Compound & Symmetry & System & Functional & Remark & Formation energy E$_f$ [eV] \\
\hline
La$_3$Rh$_2$In$_3$ & P$\bar{1}$, No. 2 & neutral vacant In site (VIn) (3-fold site), 32-atom cell, μ$_i$ = μ$_i$(pure element) & r2SCAN+SOC & doubtful: it includes the strain energy of another functional's geometry & 2.22 \\